Computed values

1. Cd8Te3Se5 in Cm: PW91 (remark: doubtful: it includes the strain energy of another functional's geometry) alloy formation enthalpy from the P63mc parent compounds CdTe and CdSe 9.743 meV/atom